First-principles data

HSE06 gives interstitial O near the interface of amorphous Al2O3 on amorphous InGaZnO4 (5.3 Å into the amorphous InGaZnO4 from interface 2, bonded to 1 Ga + 1 O + 1 Zn at charge +2, bonded to 1 Ga + 2 In at charge -2, Fermi level at the VBM of amorphous InGaZnO4, against O2 molecules) (remark: one site in one model; not converged with the cell's size; its depth differs with its charge; not checked against measurements) a formation energy (q = -2) of 4.93 eV. r2SCAN predicts that an ordered substitutional alloy with Si occupying 1/8 of the As sites in AsGa in F-43m (electrically neutral F-43m cell of Ga8As7Si, tensile test along [111], fully relaxed apart from the imposed strain) has a stored elastic energy at 1% elongation of 0.8 meV/atom, a stored elastic energy at 2.5% elongation of 4.9 meV/atom, a stored elastic energy at 5% elongation of 19.6 meV/atom, a stored elastic energy at 7.5% elongation of 43.8 meV/atom, a stored elastic energy at 10% elongation of 76.3 meV/atom and a stored elastic energy at 12.5% elongation of 115.8 meV/atom. r2SCAN predicts that the Te(O) defect in monoclinic HfO2 (minimum-energy configuration at every charge state) (remark: not checked against measurements) has an E(0/−) - E_VBM of 4.54 eV, a pressure coefficient of ε(0/-1) − E_V of 18 meV/GPa and a pressure coefficient of E_C − ε(0/-1) of -13 meV/GPa. rev-vdW-DF2 gives the reaction cyclo[CH(SiI2)CHCHCHCH]* → (Cp)* + SiI2* on Si-terminated Mo3Si(110) (remark: the barrier may be too low, as DFT didn't follow the whole path; the barrier may be far too high, as the path may not begin at the reactant's lowest pose) a d(Si–C) at the transition state for the bond being cleaved of 2.56 angstrom, an imaginary frequency of the transition state (magnitude, rigid slab) of 142 cm^-1, a q_Bader(ads) at the TS of -1.07 e and a ZPVE correction to the forward barrier height of -0.04 eV. ωB97M-V//ωB97X-D3(BJ) predicts that the reactant complex of the gas-phase oxidative addition Ru(CO)4 + CH3CH2I → Ru(C2H5)I(CO)4 (singlet) (remark: not checked against measurements) has an enthalpy relative to the separated reactants at 298 K of -74.2 kJ/mol. rev-vdW-DF2 predicts that beta-O2Pt (remark: not checked against measurements) has a free energy of formation at 200 °C from solid platinum and O2 gas at 1 bar, with harmonic phonons of -0.275 eV per atom, a free energy of formation at 300 °C from solid platinum and O2 gas at 1 bar, with harmonic phonons of -0.208 eV per atom and a free energy of formation at 400 °C from solid platinum and O2 gas at 1 bar, with harmonic phonons of -0.142 eV per atom. harmonic transition-state theory on r²SCAN+rVV10//rev-vdW-DF2 gives the reaction Al(C2H5)* + H* → Al* + C2H6* on Al/Rh-terminated RhAl(110) (remark: the same calculation in rev-vdW-DF2 missed its lab check on barriers) a log₁₀(k_1/s⁻¹), forward step, per site with θ = 1 for each adsorbed reactant, T = 200 °C of -6.1, a log₁₀(k_1/s⁻¹), forward step, per site with θ = 1 for each adsorbed reactant, T = 300 °C of -2.7, a log₁₀(k_1/s⁻¹), forward step, per site with θ = 1 for each adsorbed reactant, T = 400 °C of -0.4 and a log10 of the reverse rate constant in s⁻¹ at 300 °C, per site at unit coverages of 3.7. r²SCAN + SOC + Boltzmann transport with a constant mean free path predicts that SrOs2P2 in I4/mmm (r2SCAN structure) (remark: the same calculation in r2SCAN missed its lab check) has an ordinary low-field Hall coefficient R_H for B ∥ a at 295 K (negative for electrons) of 2.90 ×10⁻¹⁰ m³/C, an initial slope dρ_H/dB of the ordinary Hall resistivity at 295 K for B ∥ c (negative if electron-like) of -1.47 ×10⁻¹⁰ m³/C and an ordinary Hall effect (OHE) coefficient averaged over orientations at 295 K (weak field, negative for electrons) of 1.44 ×10⁻¹⁰ m³/C.